First-principles data

## RbAg₂AuS₂ [No. 12], C2/m ordering, 67% unlike pairs
HSE06 results
calculated band-gap energy: 2.78 eV

## TaW5Mo [Fmm2], -4.5% biaxial strain in the (001) plane
GAM results
calculated band-gap energy: 0.00 eV

## LiCu3ZrTe4 [P-43m], +1.2% shear strain between [001] and [110]
PBEsol results
calculated band-gap energy: 1.32 eV

## C₁₈H₈N₄Te₂ [No. 12]
HISS results
calculated band-gap energy: 0.00 eV